Ir2PtRh9 in P4/mmm, #123, Au replacing Pt, 1 out of 4 | DFT-r2SCAN | DOS near EF (about ±0.4 eV) 1.263 states/eV per atom
AgAu3Pd3 (0001) surface in P63/m, #176, t_film = 11.7 Å | BEEF-vdW | DOS near EF (about ±0.2 eV) 0.627 states/eV per atom